{"compound": "Zr15Fe16Co16", "space_group": "Imm2", "system": "no spin", "method": "DFT-r2SCAN", "atomic volume [Å³/atom]": 13.6}
{"compound": "Hf24VGe15", "space_group": "Imm2", "method": "DFT-r2SCAN", "atomic volume [Å³/atom]": 18.8}